Relaxed structures from a DFT study of a Ga vacancy near the interface of Si3N4 on the polar faces of Al0.25Ga0.75N

They can include metastable forms and reference structures, such as a clean host or a free molecule. Learned potentials proposed many of the starting structures, and made any amorphous part.

A periodic cell (Al20Ga54H21N146Si50, charge +4, net moment 1 μB), relaxed in r2SCAN:
291
Lattice="11.4786 0 0 -0.4415 11.4701 0 -0.3003 -0.2072 23.7841" pbc="T T T"
H 7.386 10.226 0.061
N 10.187 1.165 0.498
N 0.015 6.612 0.565
N 9.154 4.379 0.698
N 6.98 1.947 0.786
N 3.818 2.687 0.837
N 0.739 3.492 0.847
N 6.073 4.999 0.776
N 4.288 11.057 0.777
N 3.081 5.781 0.948
N 5.237 8.023 0.932
N 2.102 8.878 0.873
N 10.541 9.628 0.896
N 1.616 0.372 0.994
N 8.287 7.336 0.962
N 7.478 10.381 1.056
Ga 8.729 2.459 1.246
Ga 6.53 0.238 1.409
Ga 3.346 0.867 1.443
Al 0.391 1.652 1.369
Ga 5.674 3.154 1.394
Ga 10.937 4.833 1.408
Al 4.745 6.245 1.447
Ga 1.777 7.023 1.383
Ga 10.104 7.809 1.402
Al 9.253 10.935 1.372
Ga 2.567 4.07 1.46
Ga 7.813 5.54 1.466
Ga 3.888 9.309 1.498
Al 0.811 10.149 1.464
Ga 6.977 8.591 1.589
N 0.34 1.723 3.289
N 8.781 2.467 3.262
N 10.949 4.81 3.315
N 9.237 10.873 3.32
N 6.519 0.166 3.37
N 3.467 0.919 3.396
N 5.642 3.278 3.355
N 2.559 4.027 3.409
N 7.797 5.502 3.392
N 4.801 6.298 3.37
N 1.712 7.09 3.378
N 10.028 7.768 3.403
N 3.871 9.297 3.428
N 0.799 10.028 3.404
N 6.931 8.571 3.504
Ga 1.661 0.417 3.921
Ga 6.982 1.978 3.918
Ga 9.19 4.246 3.934
Al 3.022 5.8 3.914
Ga 10.091 1.209 3.958
Ga 3.883 2.722 3.982
Ga 0.792 3.488 3.965
Al 6.05 5.012 3.962
Ga -0.049 6.565 4.007
Al 5.178 8.044 4.005
Al 2.122 8.825 4.007
Ga 10.508 9.536 3.983
Ga 7.438 10.402 3.972
Ga 4.331 11.118 4.028
Ga 8.254 7.268 4.131
N 6.086 5.013 5.849
N 3.006 5.818 5.847
N 1.669 0.423 5.909
N 10.097 1.189 5.918
N 6.987 1.925 5.897
N 3.885 2.73 5.93
N 0.766 3.505 5.927
N 9.235 4.307 5.889
N 0.119 6.417 5.91
N 5.165 8.1 5.889
N 2.167 8.845 5.917
N 7.436 10.397 5.934
N 4.367 11.114 5.986
N 10.492 9.418 6.187
Ga 7.852 5.61 6.392
Ga 6.958 8.573 6.437
Al 6.538 0.19 6.531
Ga 8.74 2.498 6.505
Ga 5.665 3.23 6.522
Ga 2.562 4.032 6.515
Al 10.968 4.758 6.513
Ga 4.768 6.287 6.506
Al 1.77 7.087 6.496
Al 3.906 9.361 6.527
Ga 3.458 0.955 6.563
Ga 0.384 1.718 6.578
Ga 0.943 10.15 6.639
Ga 9.14 10.954 6.629
N 10.264 8.254 6.821
N 10.212 8.154 8.133
N 7.846 5.59 8.349
N 6.544 0.215 8.432
N 8.754 2.525 8.444
N 10.985 4.801 8.404
N 1.75 7.12 8.382
N 6.969 8.63 8.39
N 3.937 9.338 8.415
N 3.44 1.017 8.528
N 0.424 1.712 8.548
N 5.644 3.291 8.483
N 2.616 4.015 8.485
N 4.833 6.321 8.468
N 9.201 10.968 8.539
N 0.901 10.228 8.569
Ga 9.193 4.328 8.999
Al 6.112 5.039 9.018
Ga 0.025 6.564 8.961
Ga 8.244 7.347 8.967
Al 5.224 8.092 9.012
Ga 10.088 1.297 9.135
Ga 6.983 2.003 9.086
Al 3.914 2.77 9.096
Ga 0.856 3.524 9.135
Ga 3.042 5.809 9.091
Ga 2.19 8.867 9.146
Ga 7.421 10.422 9.094
Ga 4.317 11.146 9.069
Al 1.753 0.503 9.204
Ga 10.608 9.858 9.231
N 8.392 7.418 10.846
N 9.194 4.336 10.919
N 6.152 5.027 10.916
N -0.029 6.692 10.871
N 5.232 8.098 10.898
N 3.919 2.783 11.005
N 2.973 5.851 11.046
N 7.441 10.422 11.04
N 4.271 11.063 11.006
N 1.702 0.486 11.122
N 10.077 1.324 11.067
N 7.047 1.993 11.056
N 0.822 3.527 11.133
N 2.198 8.821 11.092
N 10.575 9.793 11.2
Ga 10.959 4.9 11.493
Ga 4.803 6.286 11.541
Ga 6.999 8.615 11.547
Ga 6.473 0.181 11.583
Al 8.787 2.603 11.571
Ga 5.693 3.252 11.612
Ga 7.883 5.646 11.553
Ga 10.117 7.945 11.589
Al 3.951 9.282 11.61
Ga 3.5 0.983 11.723
Al 0.356 1.737 11.674
Ga 2.618 4.059 11.748
Al 1.672 7.091 11.655
Ga 9.127 11.06 11.772
Ga 0.973 10.144 11.883
H 3.763 1.156 13.299
H 0.23 1.558 13.251
N 6.113 0.004 13.41
N 8.938 2.968 13.373
N 10.784 5.231 13.416
N 4.998 6.118 13.449
N 6.983 8.289 13.425
N 8.074 5.798 13.463
N 1.4 7.139 13.532
N 9.995 7.844 13.473
N 4.063 8.701 13.548
N 5.599 3.156 13.737
N 2.997 4.251 13.692
N 9.041 0.007 13.788
H -0.027 4.559 13.828
N 1.566 9.827 13.809
H 6.58 3.392 13.936
Si 9.141 4.588 13.914
H 4.265 9.634 13.948
Si 8.399 7.436 13.996
Si 5.491 7.638 14.037
Si -0.22 6.858 14.102
Si 4.629 4.664 14.239
H 0.439 2.693 14.278
Si 2.387 8.346 14.308
H 9.342 10.988 14.347
Si 5.638 1.343 14.424
Si 8.848 1.737 14.549
Si 6.978 11.186 14.474
N 0.53 3.439 14.986
N 7.275 1.39 15.132
Si 0.886 10.612 15.098
Si 2.125 3.961 15.159
N 1.524 0.82 15.354
N 10.662 10.667 15.524
N 9.189 4.354 15.583
N 4.66 0.513 15.743
N 3.317 2.807 15.727
N 5.693 7.665 15.747
N 8.465 7.867 15.706
N 10.096 1.861 15.758
N 6.59 10.19 15.779
N -0.392 6.808 15.855
Si 10.594 3.486 16.02
N 4.737 4.856 15.96
N 2.808 8.053 15.996
Si -0.108 0.826 16.128
Si 3.026 1.188 16.103
H 9.016 5.146 16.186
N 1.951 5.302 16.248
Si 7.037 8.604 16.291
Si 9.802 7.599 16.745
Si 4.374 7.951 16.74
N 1.275 10.031 16.733
Si 5.271 10.89 16.764
H 6.438 2.088 16.934
Si 4.568 3.38 16.859
Si 0.481 5.772 16.994
Si 3.448 5.427 17.059
Si -0.372 10.215 17.142
Si 2.507 9.186 17.434
N 4.238 9.603 17.359
N 11.066 4.23 17.461
N 5.697 2.377 17.58
H 6.804 6.07 17.715
N 2.592 1.378 17.754
N 10.295 8.929 17.794
N -0.139 0.331 17.859
N 6.837 0.139 18.025
N 3.484 4.019 18.04
N 9.406 6.465 17.965
N 4.056 6.726 17.956
N 7.088 8.787 18.004
H 1.926 0.687 18.083
N 0.598 6.755 18.428
H 8.742 2.143 18.502
Si 7.936 5.989 18.649
Si 7.36 10.387 18.732
Si 2.671 2.736 18.792
Si 10.064 3.884 18.908
Si 5.893 1.28 19.02
N 9.642 2.213 18.972
N 8.36 4.436 19.206
Si 10.589 6.486 19.233
N 2.103 8.859 19.171
Si 10.363 0.701 19.28
N 8.972 10.689 19.35
Si 10.098 9.338 19.471
Si 6.511 8.163 19.562
Si 4.288 6.289 19.683
Si 1.61 7.274 19.746
N 4.97 -0.078 19.811
N 1.312 3.03 19.832
N 3.845 2.291 19.938
N 10.936 4.968 19.942
N 5.433 4.912 20.013
N 2.562 5.882 20.139
N 7.562 6.925 20.097
N 4.917 7.922 20.128
N 6.405 2.471 20.234
N 9.88 7.772 20.189
N 6.648 9.774 20.179
N 2.132 0.32 20.338
Si 7.122 4.024 20.303
Si 1.72 10.068 20.421
Si 1.132 4.65 20.492
N -0.043 9.87 20.457
Si 3.767 0.738 20.641
Si 4.899 3.372 20.614
Si 4.776 9.739 20.663
Si 1.119 1.588 20.913
N 10.981 0.926 20.998
H -0.41 10.669 20.997
N 0.573 7.343 21.341
Si 8.673 7.371 21.408
H 0.162 8.276 21.392
N 3.119 9.859 21.525
Si 7.24 10.11 21.791
N 8.352 0.285 22.024
N 7.334 4.318 22.038
N 0.758 4.827 22.202
N 9.518 6.016 22.24
N 8.2 8.762 22.214
N 4.053 0.929 22.321
N 4.489 3.639 22.263
N 5.514 10.139 22.265
H 7.55 0.84 22.351
Si 9.796 1.238 22.391
N 1.655 2.283 22.399
N 10.095 3.02 22.392
H 5.457 6.131 22.407
Si -0.207 6.215 22.535
Si 8.933 4.374 22.712
Si 5.746 4.739 22.808
Si 4.031 10.816 22.814
Si 3.411 2.398 22.902
Si 0.359 3.333 22.91
H 1.867 8.689 23.635
H 7.934 7.289 23.737
H 4.987 7.887 23.696
H 10.181 9.388 23.655

A periodic cell (Al20Ga54H21N146Si50, net moment 1 μB), relaxed in r2SCAN:
291
Lattice="11.4786 0 0 -0.4415 11.4701 0 -0.3003 -0.2072 23.7841" pbc="T T T"
H 7.251 10.309 0.013
N 10.196 1.199 0.468
N 0.044 6.628 0.536
N 9.173 4.406 0.675
N 6.989 1.979 0.778
N 3.832 2.713 0.833
N 0.751 3.517 0.834
N 6.093 5.026 0.767
N 2.129 8.897 0.827
N 10.561 9.677 0.811
N 4.303 11.079 0.774
N 1.636 0.415 0.937
N 3.106 5.801 0.94
N 8.306 7.369 0.914
N 5.247 8.04 0.906
N 7.463 10.419 0.994
Ga 8.739 2.496 1.24
Al 0.402 1.674 1.35
Ga 10.139 7.853 1.323
Al 9.243 10.965 1.298
Ga 6.536 0.276 1.421
Ga 3.359 0.892 1.434
Ga 5.689 3.189 1.397
Ga 10.949 4.866 1.391
Al 4.768 6.268 1.449
Ga 1.797 7.048 1.36
Al 0.841 10.184 1.398
Ga 2.579 4.095 1.454
Ga 7.838 5.573 1.45
Ga 6.991 8.628 1.545
Ga 3.905 9.328 1.49
N 8.788 2.509 3.249
N 9.221 10.933 3.216
N 0.354 1.746 3.267
N 10.962 4.837 3.299
N 10.104 7.836 3.29
N 0.861 10.07 3.31
N 6.524 0.206 3.367
N 3.486 0.952 3.381
N 5.66 3.32 3.354
N 2.573 4.054 3.402
N 7.83 5.546 3.366
N 4.828 6.327 3.37
N 1.741 7.111 3.356
N 6.951 8.615 3.446
N 3.897 9.318 3.415
Ga 1.68 0.435 3.914
Ga 10.092 1.232 3.937
Ga 6.994 2.011 3.928
Ga 9.198 4.284 3.946
Al 3.046 5.827 3.917
Ga 10.539 9.634 3.902
Ga 3.901 2.752 3.985
Ga 0.801 3.511 3.958
Al 6.095 5.057 3.977
Ga -0.038 6.61 3.961
Ga 8.342 7.346 4.032
Al 5.223 8.078 4.016
Al 2.138 8.853 3.986
Ga 7.451 10.43 3.965
Ga 4.342 11.141 4.029
N 3.016 5.833 5.846
N 10.574 9.842 5.822
N 1.692 0.446 5.892
N 10.085 1.224 5.894
N 6.978 1.952 5.9
N 3.89 2.743 5.928
N 0.779 3.514 5.916
N 9.245 4.285 5.897
N 6.105 5.026 5.86
N 0.161 6.37 5.862
N 8.255 7.343 5.912
N 5.176 8.134 5.894
N 2.169 8.853 5.894
N 7.405 10.458 5.919
N 4.363 11.13 5.983
Al 6.538 0.211 6.531
Ga 8.745 2.496 6.511
Ga 5.665 3.257 6.532
Ga 2.569 4.044 6.519
Al 10.963 4.739 6.532
Ga 7.888 5.582 6.492
Ga 4.798 6.319 6.512
Al 1.779 7.107 6.507
Ga 6.995 8.63 6.498
Al 3.899 9.37 6.524
Ga 3.452 0.961 6.562
Ga 0.378 1.712 6.558
Ga 0.852 10.125 6.574
Ga 9.168 10.915 6.561
N 6.532 0.217 8.437
N 10.986 4.78 8.417
N 7.82 5.545 8.434
N 1.739 7.102 8.384
N 6.929 8.637 8.449
N 3.914 9.334 8.416
N 3.42 1.003 8.527
N 0.414 1.695 8.531
N 8.751 2.503 8.455
N 5.626 3.282 8.493
N 2.608 4.006 8.482
N 4.828 6.316 8.476
N 0.85 10.195 8.534
N 9.202 10.921 8.503
N 10.104 7.92 8.677
Ga 9.189 4.313 9.031
Al 6.104 5.029 9.047
Ga -0.019 6.585 8.996
Ga 8.284 7.358 8.969
Al 5.215 8.094 9.028
Ga 10.08 1.243 9.114
Ga 6.975 1.998 9.094
Al 3.897 2.757 9.103
Ga 0.843 3.51 9.134
Ga 3.03 5.809 9.091
Ga 2.155 8.862 9.128
Ga 7.419 10.408 9.091
Ga 4.307 11.137 9.069
Al 1.721 0.459 9.176
Ga 10.564 9.738 9.213
N 6.126 5.002 10.943
N -0.014 6.642 10.935
N 8.339 7.383 10.905
N 5.205 8.089 10.916
N 3.9 2.767 11.004
N 9.192 4.313 10.953
N 2.964 5.842 11.037
N 4.26 11.052 11.009
N 1.687 0.458 11.1
N 10.066 1.3 11.058
N 7.036 1.983 11.066
N 0.817 3.496 11.132
N 2.178 8.81 11.089
N 7.429 10.415 11.052
N 10.559 9.771 11.229
Ga 10.964 4.868 11.52
Ga 6.462 0.17 11.593
Al 8.782 2.581 11.581
Ga 5.668 3.232 11.632
Ga 7.859 5.623 11.574
Ga 4.783 6.275 11.556
Ga 10.095 7.905 11.587
Ga 6.981 8.598 11.556
Al 3.928 9.271 11.612
Ga 3.476 0.973 11.716
Al 0.349 1.709 11.658
Al 1.67 7.073 11.674
Ga 2.603 4.059 11.784
Ga 9.125 11.033 11.77
Ga 0.945 10.123 11.883
H 0.224 1.511 13.235
H 3.724 1.13 13.294
N 6.091 0.011 13.424
N 8.939 2.948 13.387
N 10.793 5.205 13.446
N 6.978 8.284 13.444
N 8.074 5.775 13.491
N 5.005 6.113 13.454
N 1.392 7.154 13.545
N 9.99 7.819 13.485
N 4.057 8.697 13.558
N 5.574 3.146 13.727
N 2.951 4.278 13.657
N 9.02 0.001 13.807
N 1.574 9.835 13.82
H 6.547 3.396 13.942
H -0.016 4.538 13.865
Si 9.146 4.569 13.93
Si 8.394 7.419 14.001
Si 5.487 7.621 14.042
H 4.26 9.63 13.955
Si -0.216 6.845 14.111
Si 4.553 4.659 14.212
H 0.442 2.652 14.293
Si 2.381 8.345 14.317
Si 5.6 1.347 14.448
H 9.319 10.975 14.359
Si 6.953 11.188 14.487
Si 8.835 1.726 14.568
N 0.549 3.393 15
N 7.256 1.389 15.146
Si 2.17 3.901 15.119
Si 0.893 10.607 15.112
N 1.522 0.809 15.377
N 10.667 10.651 15.533
N 9.201 4.327 15.599
N 3.368 2.741 15.707
N 8.463 7.861 15.709
N 4.655 0.466 15.771
N 10.092 1.841 15.77
N 5.687 7.657 15.753
N 6.585 10.179 15.788
N 4.707 4.839 15.944
N -0.385 6.796 15.864
Si 10.614 3.462 16.025
N 2.804 8.047 16.006
Si -0.104 0.811 16.138
Si 3.02 1.18 16.144
H 9.041 5.119 16.206
N 1.948 5.256 16.244
Si 7.034 8.591 16.294
Si 9.803 7.588 16.747
Si 4.369 7.93 16.747
Si 4.537 3.348 16.839
N 1.281 10.025 16.752
Si 5.265 10.866 16.779
H 6.424 2.07 16.925
Si 0.498 5.755 17.002
Si 3.44 5.396 17.053
Si -0.37 10.201 17.153
N 4.242 9.577 17.385
N 11.071 4.212 17.466
Si 2.506 9.166 17.453
N 5.696 2.37 17.581
H 6.809 6.047 17.69
N 2.593 1.354 17.791
N 10.296 8.918 17.793
N -0.148 0.318 17.862
N 9.396 6.436 17.938
N 6.852 0.123 18.031
N 4.052 6.704 17.951
N 7.082 8.768 18.007
N 3.49 4.007 18.053
H 2.035 0.618 18.197
N 0.604 6.749 18.44
H 8.745 2.139 18.5
Si 7.926 5.993 18.646
Si 7.37 10.361 18.735
Si 2.667 2.736 18.793
Si 10.06 3.887 18.906
Si 5.917 1.28 19.009
N 9.64 2.207 18.979
N 8.352 4.429 19.194
Si 10.566 6.513 19.223
N 2.105 8.849 19.189
Si 10.359 0.686 19.278
N 8.976 10.672 19.361
Si 10.108 9.296 19.497
Si 6.5 8.126 19.572
Si 4.272 6.279 19.675
N 4.977 -0.059 19.809
N 1.29 3.028 19.82
Si 1.603 7.268 19.794
N 10.927 4.979 19.931
N 3.803 2.309 19.985
N 5.423 4.906 20.017
N 2.562 5.86 20.128
N 7.497 6.863 20.1
N 4.892 7.925 20.125
N 6.396 2.48 20.23
N 9.9 7.77 20.17
N 6.638 9.755 20.173
Si 7.108 4.048 20.293
N 2.14 0.319 20.363
Si 1.716 10.064 20.435
Si 1.122 4.654 20.468
N -0.03 9.889 20.453
Si 4.891 3.374 20.612
Si 3.772 0.745 20.65
Si 4.78 9.739 20.657
Si 1.125 1.597 20.907
N 10.985 0.936 20.996
H -0.389 10.703 20.968
Si 8.694 7.374 21.322
N 0.704 7.369 21.415
H 0.163 8.233 21.374
N 3.137 9.878 21.529
Si 7.261 10.096 21.771
N 8.365 0.286 22.011
N 7.347 4.323 22.032
N 0.773 4.829 22.182
N 9.546 6.03 22.215
N 8.209 8.749 22.173
H 7.561 0.829 22.349
N 4.071 0.943 22.33
N 4.508 3.65 22.27
N 5.53 10.149 22.26
Si 9.805 1.258 22.372
N 1.667 2.296 22.393
N 10.107 3.037 22.375
H 5.473 6.142 22.394
Si -0.164 6.242 22.499
Si 8.956 4.405 22.686
Si 5.765 4.752 22.799
Si 4.048 10.829 22.81
Si 3.423 2.414 22.896
Si 0.369 3.349 22.895
H 1.909 8.672 23.589
H 10.205 9.443 23.571
H 7.946 7.319 23.687
H 4.978 7.891 23.669

A periodic cell (Al20Ga54H21N146Si50, charge +4, net moment 1 μB), relaxed in r2SCAN:
291
Lattice="11.4786 0 0 -0.4415 11.4701 0 -0.3003 -0.2072 23.7841" pbc="T T T"
H 7.245 10.319 0.026
N 10.191 1.193 0.474
N 0.04 6.622 0.531
N 9.171 4.393 0.685
N 6.984 1.975 0.789
N 3.828 2.706 0.832
N 0.746 3.512 0.838
N 6.083 5.02 0.766
N 2.116 8.89 0.837
N 10.557 9.676 0.808
N 4.296 11.073 0.777
N 1.629 0.407 0.946
N 3.094 5.796 0.947
N 8.298 7.362 0.948
N 5.235 8.039 0.916
N 7.456 10.419 1.01
Ga 8.741 2.476 1.228
Al 0.399 1.669 1.349
Ga 10.157 7.853 1.292
Al 9.244 10.961 1.299
Ga 6.519 0.275 1.413
Ga 3.35 0.887 1.428
Ga 5.676 3.18 1.383
Ga 2.573 4.086 1.447
Ga 10.953 4.858 1.396
Ga 7.825 5.546 1.422
Al 4.755 6.262 1.435
Ga 1.788 7.041 1.37
Al 0.831 10.181 1.407
Ga 6.967 8.639 1.527
Ga 3.886 9.329 1.49
N 9.221 10.919 3.225
N 0.35 1.738 3.271
N 8.785 2.496 3.25
N 10.962 4.833 3.305
N 10.127 7.828 3.266
N 0.844 10.059 3.322
N 6.517 0.197 3.371
N 3.479 0.942 3.384
N 5.655 3.317 3.353
N 2.568 4.045 3.4
N 7.83 5.542 3.385
N 4.821 6.323 3.367
N 1.728 7.103 3.365
N 3.891 9.312 3.423
N 6.956 8.602 3.479
Ga 8.366 7.344 3.756
Ga 1.672 0.423 3.907
Ga 10.096 1.221 3.927
Ga 6.989 2.009 3.901
Ga 9.219 4.258 3.914
Al 6.073 5.05 3.944
Al 3.03 5.818 3.903
Ga 10.537 9.624 3.938
Ga 7.459 10.45 3.937
Ga 3.89 2.742 3.965
Ga 0.801 3.5 3.95
Ga -0.031 6.592 4.026
Al 5.199 8.066 3.986
Al 2.121 8.842 3.98
Ga 4.332 11.137 4.019
N 6.103 5.051 5.844
N 3.01 5.832 5.845
N 1.674 0.407 5.898
N 10.087 1.197 5.897
N 6.979 1.967 5.89
N 3.879 2.734 5.918
N 0.771 3.496 5.917
N 9.262 4.267 5.885
N 0.022 6.464 5.926
N 8.652 7.445 5.945
N 5.168 8.12 5.884
N 2.14 8.835 5.893
N 10.484 9.623 5.873
N 7.414 10.486 5.916
N 4.364 11.119 5.984
Al 1.69 7.077 6.449
Al 6.52 0.249 6.521
Ga 3.43 0.943 6.539
Ga 0.384 1.701 6.535
Ga 8.76 2.45 6.492
Ga 5.636 3.229 6.512
Ga 2.554 4.039 6.495
Al 11.003 4.784 6.484
Ga 7.843 5.334 6.502
Ga 4.753 6.307 6.508
Ga 6.772 8.843 6.537
Al 3.832 9.377 6.508
Ga 0.764 10.074 6.523
Ga 9.224 10.88 6.535
N 9.594 7.774 6.576
N 6.539 0.21 8.431
N 8.74 2.506 8.441
N 10.983 4.746 8.402
N 7.814 5.521 8.399
N 1.756 7.102 8.364
N 6.902 8.651 8.428
N 3.892 9.336 8.402
N 3.43 0.997 8.511
N 0.408 1.668 8.526
N 5.622 3.27 8.473
N 2.607 3.999 8.474
N 4.842 6.317 8.47
N 0.83 10.175 8.531
N 9.204 10.895 8.51
Ga 9.209 4.285 9.049
Al 5.144 8.099 9.043
Ga 10.067 1.28 9.117
Ga 6.966 1.995 9.1
Al 3.895 2.745 9.099
Ga 0.869 3.452 9.142
Al 6.06 4.989 9.06
Ga 3.062 5.782 9.092
Ga 0.209 6.351 9.067
Ga 7.973 7.261 9.07
Ga 2.146 8.861 9.14
Ga 7.422 10.446 9.133
Ga 4.306 11.138 9.07
Al 1.755 0.471 9.164
Ga 10.651 10.09 9.404
N 9.188 4.32 10.949
N 6.132 5.008 10.936
N -0.027 6.657 10.9
N 8.362 7.402 10.868
N 5.214 8.093 10.912
N 3.903 2.77 10.994
N 2.962 5.844 11.027
N 4.261 11.054 11.004
N 1.681 0.45 11.08
N 10.058 1.299 11.055
N 7.034 1.99 11.06
N 0.815 3.495 11.13
N 2.183 8.814 11.09
N 7.429 10.426 11.068
N 10.56 9.801 11.282
Ga 10.959 4.849 11.548
Ga 6.446 0.188 11.61
Al 8.774 2.582 11.593
Ga 7.856 5.605 11.605
Ga 4.78 6.275 11.573
Ga 10.11 7.925 11.591
Ga 6.967 8.628 11.587
Al 3.935 9.281 11.63
Ga 3.472 0.977 11.72
Al 0.349 1.7 11.667
Ga 5.661 3.227 11.654
Al 1.688 7.084 11.687
Ga 2.609 4.053 11.797
Ga 0.995 10.14 11.939
Ga 9.091 11.072 11.857
H 0.217 1.467 13.234
H 3.65 1.113 13.287
N 6.093 0.033 13.433
N 8.947 2.953 13.387
N 10.801 5.21 13.445
N 6.986 8.274 13.439
N 8.086 5.78 13.488
N 5.015 6.111 13.453
N 1.391 7.164 13.536
N 9.993 7.821 13.466
N 4.066 8.699 13.557
N 5.579 3.148 13.727
N 2.956 4.284 13.653
N 9.029 0.002 13.819
N 1.586 9.84 13.823
H 6.551 3.402 13.945
H -0.009 4.542 13.878
Si 9.153 4.571 13.94
Si 8.402 7.424 14.011
H 4.267 9.629 13.966
Si -0.21 6.85 14.114
Si 5.49 7.618 14.053
Si 4.557 4.66 14.222
H 0.443 2.648 14.299
Si 2.392 8.345 14.325
H 9.329 10.984 14.388
Si 5.616 1.361 14.479
Si 6.956 11.2 14.499
Si 8.843 1.742 14.586
N 0.548 3.402 14.988
Si 2.174 3.899 15.117
Si 0.896 10.617 15.113
N 7.27 1.399 15.16
N 1.524 0.817 15.374
N 10.667 10.655 15.528
N 9.204 4.329 15.602
N 3.377 2.747 15.704
N 8.473 7.864 15.71
N 4.661 0.474 15.772
N 10.1 1.845 15.776
N 5.699 7.658 15.757
N 6.589 10.182 15.786
N 4.713 4.846 15.947
N -0.387 6.797 15.857
Si 10.621 3.464 16.03
N 2.812 8.048 16.002
Si -0.097 0.815 16.145
Si 3.024 1.187 16.144
H 9.03 5.114 16.213
N 1.953 5.26 16.23
Si 7.041 8.599 16.297
Si 9.811 7.589 16.749
N 1.281 10.02 16.741
Si 4.543 3.355 16.846
Si 4.376 7.93 16.751
Si 5.266 10.87 16.782
H 6.441 2.092 16.948
Si 0.504 5.748 16.985
Si 3.44 5.401 17.051
Si -0.367 10.202 17.146
Si 2.514 9.176 17.443
N 4.247 9.577 17.382
N 11.077 4.217 17.468
N 5.698 2.378 17.59
H 6.81 6.058 17.712
N 2.589 1.355 17.787
N 10.301 8.917 17.798
N -0.145 0.312 17.866
N 6.844 0.128 18.031
N 9.411 6.452 17.961
N 4.047 6.707 17.954
N 7.098 8.779 18.007
N 3.487 4.015 18.056
H 2.032 0.618 18.192
N 0.612 6.743 18.419
H 8.752 2.136 18.496
Si 7.942 5.978 18.647
Si 7.367 10.379 18.736
Si 2.673 2.733 18.79
Si 10.074 3.875 18.912
Si 5.901 1.28 19.015
N 9.646 2.204 18.978
N 8.367 4.427 19.206
Si 10.601 6.477 19.222
N 2.105 8.854 19.179
Si 10.367 0.691 19.283
N 8.977 10.678 19.361
Si 10.105 9.33 19.475
Si 6.513 8.152 19.56
Si 4.289 6.273 19.673
Si 1.62 7.265 19.74
N 4.974 -0.08 19.815
N 1.307 3.022 19.831
N 10.944 4.965 19.941
N 3.832 2.294 19.959
N 5.446 4.909 20.019
N 2.569 5.874 20.143
N 7.568 6.916 20.093
N 4.92 7.912 20.125
N 6.406 2.465 20.241
N 9.89 7.761 20.181
N 6.65 9.764 20.18
Si 7.123 4.019 20.298
N 2.138 0.309 20.36
Si 1.725 10.059 20.434
Si 1.144 4.644 20.481
N -0.039 9.863 20.468
Si 3.773 0.74 20.645
Si 4.901 3.37 20.609
Si 4.783 9.734 20.661
Si 1.127 1.587 20.913
N 10.988 0.923 21
H -0.405 10.669 21
N 0.585 7.342 21.328
Si 8.682 7.363 21.395
H 0.17 8.273 21.378
N 3.13 9.85 21.536
Si 7.255 10.101 21.784
N 8.364 0.28 22.015
N 7.344 4.32 22.035
N 0.775 4.828 22.191
N 9.53 6.017 22.232
N 8.207 8.749 22.21
H 7.554 0.839 22.313
N 4.065 0.932 22.326
N 4.499 3.646 22.262
N 5.526 10.136 22.269
Si 9.804 1.249 22.372
N 1.665 2.289 22.397
N 10.105 3.03 22.376
H 5.468 6.145 22.398
Si -0.189 6.214 22.509
Si 8.947 4.38 22.694
Si 5.754 4.749 22.79
Si 4.041 10.819 22.811
Si 3.419 2.405 22.894
Si 0.37 3.341 22.899
H 1.905 8.68 23.601
H 10.211 9.46 23.567
H 7.923 7.319 23.721
H 4.967 7.898 23.679
